reaction of HF with Si(GeH<sub>3</sub>)(OH)<sub>2</sub>–GeH<sub>3</sub> (model compound for SiGe) that cleaves the Si–Ge linkage in aqueous solution, explicit solvation by 2 further H2O, 1 mol dm⁻³ etchant, by an associative mechanism by ωB97M-V/SMD//B3LYP-D4 (remark: this method missed its lab check; the change with temperature is unreliable; ωB97M-V's barriers for Ge and SiGe are far above those from measured etch rates) -> maximum Gibbs energy rise from the reactants or any minimum to a later transition state at 80 °C 74.6 kJ/mol, per-bond log10 TST rate (rate in s⁻¹) for 1 M etchant at T = 80 °C 1.8